Computed values

We ran r²SCAN0 on orthorhombic Rh$_{2}$Si (No. 62) and found that its local spin moment on Rh is 0.42 Bohr magnetons.